DFT-r2SCAN gives the O-site F dopant in amorphous InGaZnO (In/Ga/Zn = 3/2/1) (O site, original bond lengths Ga–O 1.88 Å, Zn–O 1.98 Å, In–O 2.36 and 2.58 Å) (remark: a learned potential made the glass; not checked against measurements; one site in one model) a Fermi level, counted upwards from the conduction band minimum, at which the ion takes two electrons and parts into a neutral O vacancy and a distant ion (charge +1) of 1.03 eV.

rev-vdW-DF2 gives the reaction MoO2(acac)2* → MoO2(acac)* + acac* on Mo(110) precovered with 5.7 CH3 per nm² (1.75 nm² cell, acac: acetylacetonate) (remark: this method missed its lab check on clean surfaces' barriers; only an estimate, as no saddle converged) an activation energy from the adsorbed reactant of 1.67 eV, a TS energy vs. gas-phase reactant of -2.20 eV and a ΔETS relative to the clean surface (gas-phase reference for both) of 3.76 eV.